Calculated properties

We ran mBEEF on GeInSSb (space group P3m1, no. 156) and found that its computed electronic band gap is 0.76 eV. We ran r²SCAN on Mg2SeS (space group Pmc21) and found that its maximum zone-centre phonon frequency ω_max of the modelled cell is 345.5 cm-1 and its mixing energy relative to MgSe and MgS in the P63mc structure is 4.695 meV atom⁻¹. We ran CHGNet 0.3.0 (machine-learned potential) on AgAuCl6 (space group R-3, no. 148) (under biaxial strain of -0.5% in the (0001) plane) and found that its lowest zone-centre optic mode frequency (negative when imaginary) is -96.10 cm-1. We ran HSE06 on Heusler alloy GeRu2Ti and found that its computed electronic band gap is 0.67 eV.